At the DFT-PBEsol level, Cd₂Sn₂HgTe₅ (space group P1, no. 1) shows a density of states within about 0.4 eV of the Fermi level of 0.285 states/eV per atom and an energy relative to the C2/m order of 0.784 meV/atom.

According to SCAN, Pt₈Al (space group I4/mmm, no. 139) (-3% uniaxial deformation along [001], cell otherwise fixed) has a density of states within about 0.2 eV of the Fermi level of 0.809 states/eV per atom.

According to DFT-r2SCAN, Ag₂CuAl₄ (space group R3m, no. 160) ((0001) plane strained biaxially by -1%) has a lattice constant a of 2.861 Å, a lattice constant c of 45.44 Å, a density of 5.987 g/cm³, a mean distance to the nearest neighbour of 2.686 Å, a shortest distance from Ag to its first shell of neighbours of 2.775 Å and a longest distance from Ag to its first shell of neighbours of 2.861 Å.

At the DFT-PBEsol level, Li2MgCdBi2 (space group P-4m2) shows a bulk modulus of 35 GPa.

According to DFT-HSE06, Cs2PbF2Br4 (space group I4/mmm) has a volume of 35.6 Å³/atom.

According to rVV10, a sheet of InF has an ionization energy of 4.95 eV.

At the DFT-PBEsol level, NiGe₂P₃ (space group Cm, no. 8) shows a density of states within about 0.4 eV of the Fermi level of 0.275 states/eV per atom.

At the DFT-r2SCAN level, C4H6N6O3 (space group C2/c) (-1.2% biaxial strain in the (001) plane) shows a hole mass (harmonic mean over directions) of 3.605 m_e.